Within GGA-PBEsol, intermetallic Au5Al in Pmmn (remark: doubtful) is found to have a DOS within ~0.4 eV of EF of 0.267 states/eV per atom.
Within OFR2, Y2Pt in Pnma (+2% biaxial strain in the (100) plane) is found to have a DOS within ~0.4 eV of EF of 0.945 states/eV per atom.
Within r²SCAN, intermetallic Ni3Ag6Sn2Bi in P3m1 (at the lattice parameters of Ni3Cu6Sn2Bi) is found to have a DOS within ~0.4 eV of EF of 0.335 states/eV per atom.
intermetallic Ni2Fe2Co2Pd in Cm (0% unlike-species pairs, R3m ordering) was studied in WC, where its DOS within ~0.4 eV of EF equals 1.080 states/eV per atom, its spin polarization P close to the Fermi level equals -58.00 % and its largest on-site spin moment equals 2.673 μB.
Ba2Nb5O9 in P4/mmm (+1% biaxial strain in the (001) plane) was studied in rMS-RPBEl, where its DOS within ~0.4 eV of EF equals 0.189 states/eV per atom.
Within AM05, intermetallic NbRh in Pmma is found to have a DOS within ~0.4 eV of EF of 0.907 states/eV per atom.
Li5Ir6Al in Immm was studied in r2SCAN+SOC, where its DOS within ~0.4 eV of EF equals 0.806 states/eV per atom.
tantalum tin telluride (Ta2Sn3Te10) in P-3m1 ((0001) plane strained biaxially by +2%) was studied in rev-vdW-DF2, where its DOS within ~0.4 eV of EF equals 0.652 states/eV per atom, its strain-induced change in total energy equals 4.689 meV/atom and its average in-plane stress (tensile positive) equals 1.092 GPa.
Within GGA-PBEsol, manganese silver selenide (MnAg3Se4) in I-42m (AFM stacking of FM (001) layers) is found to have a DOS within ~0.4 eV of EF of 0.467 states/eV per atom, a largest on-site spin moment of 2.382 μB and an energy difference ΔE with respect to the ferromagnetically initialised state of 27.73 meV per Mn atom.
CrV2MoN4 in P3m1 (P3m1 order with 9% unlike pairs) was studied in r²SCAN, where its DOS within ~0.4 eV of EF equals 0.467 states/eV per atom.
lead cadmium tin telluride (Pb2CdSnTe4) in Cccm (-0.8% uniaxial deformation along [100]) was studied in GGA-PBEsol, where its DOS within ~0.4 eV of EF equals 0.133 states/eV per atom, its strain-induced change in total energy equals 0.344 meV/atom and its stress along the uniaxial loading direction (positive for tension) equals -0.401 GPa.
Bi3Se3O in P63/m was studied in TPSS (remark: doubtful), where its DOS within ~0.4 eV of EF equals 0.303 states/eV per atom.
lutetium nickel silicide (LuNi2Si3) in I4/mmm (at the lattice parameters of ScNi2Si3) was studied in MS2, where its DOS within ~0.4 eV of EF equals 0.443 states/eV per atom.
Within GGA-PBEsol, Sn6Ge5Si in P3m1 (under biaxial strain of -2.4% in the (0001) plane, other dimensions fixed) is found to have a DOS within ~0.4 eV of EF of 0.208 states/eV per atom and an average in-plane stress (tensile positive) of -3.124 GPa.
CuPS3 in C2/m (43% unlike-species pairs, C2/m ordering) was studied in BEEF-vdW, where its DOS within ~0.4 eV of EF equals 0.361 states/eV per atom.
Within r²SCAN, intermetallic VFeNi4 in Cmmm (at the lattice parameters of VFePd4) is found to have a DOS within ~0.4 eV of EF of 1.243 states/eV per atom, a spin polarization P close to the Fermi level of 14.08 % and a largest on-site spin moment of 3.374 μB.
Within r²SCAN, Ga5Al3N4Sb4 in R3m is found to have a DOS within ~0.4 eV of EF of 0.242 states/eV per atom.
Within BLYP, Al2BN2P in P3m1 is found to have a DOS within ~0.4 eV of EF of 0.126 states/eV per atom.
Within LDA, intermetallic Fe3Pt2PdNi6 in Pmm2 is found to have a DOS within ~0.4 eV of EF of 1.037 states/eV per atom, a spin polarization P close to the Fermi level of -54.32 % and a largest on-site spin moment of 2.917 μB.
Within GGA-PBEsol, nickel silver selenide (Ni4AgSe8) in F-43m is found to have a DOS within ~0.4 eV of EF of 0.587 states/eV per atom.
Within HSE, scandium platinum germanide (Sc2Pt2Ge3) in Cmcm is found to have a DOS within ~0.4 eV of EF of 0.297 states/eV per atom.
Within OFR2, intermetallic Ta3W13 in Amm2 is found to have a DOS within ~0.4 eV of EF of 0.397 states/eV per atom.
intermetallic La12Sn3Al in P4/mmm (at the lattice parameters of La12Zn3Al) was studied in GGA-PBEsol, where its DOS within ~0.4 eV of EF equals 1.133 states/eV per atom.
magnesium nickel gallium oxide (MgNiGaO4) in Imma ((100) plane strained biaxially by -0.5%) was studied in GGA-PBEsol, where its DOS within ~0.4 eV of EF equals 0.240 states/eV per atom, its spin polarization P close to the Fermi level equals 59.73 %, its largest on-site spin moment equals 0.725 μB, its strain-induced change in total energy equals 0.607 meV/atom and its average in-plane stress (tensile positive) equals -1.731 GPa.
barium strontium titanium oxide (Ba3SrTi4O10) in I4/mmm was studied in GGA-PBEsol, where its DOS within ~0.4 eV of EF equals 0.368 states/eV per atom, its spin polarization P close to the Fermi level equals 2.58 %, its Voigt–Reuss–Hill shear modulus equals 76.82 GPa, its Hill Young's modulus EH equals 193.4 GPa, its elastic constant C11 equals 305.6 GPa and its elastic constant C12 equals 102.2 GPa.
Within HSE, Ga8N3As4Sb in P3m1 is found to have a DOS within ~0.4 eV of EF of 0.062 states/eV per atom.
Within MS1, intermetallic Ti6Nb3FeRu2 in Cmmm (-4.5% uniaxial deformation along [100]) is found to have a DOS within ~0.4 eV of EF of 0.788 states/eV per atom.
Within vdW-DF2, Pt4Cu3AgPb8 in P-3m1 is found to have a DOS within ~0.4 eV of EF of 0.492 states/eV per atom.
titanium nickel silicide (TiNi3Si2) in C2/m was studied in HISS, where its DOS within ~0.4 eV of EF equals 0.375 states/eV per atom.
In2Se in Pnnm (at 8 GPa) was studied in GGA-PBEsol, where its DOS within ~0.4 eV of EF equals 0.293 states/eV per atom.
Within HSE, ordered Sn1.25Si0.75Pb in P3m1 ((11-20) plane strained biaxially by +3%) is found to have a DOS within ~0.4 eV of EF of 0.170 states/eV per atom.
MgFe2Pd9 in I4/mmm (I4/mmm order with 56% unlike pairs) was studied in r²SCAN, where its DOS within ~0.4 eV of EF equals 0.700 states/eV per atom, its spin polarization P close to the Fermi level equals -27.62 %, its largest on-site spin moment equals 3.570 μB and its E − E(P4/mmm ordering) equals 1.378 meV/atom.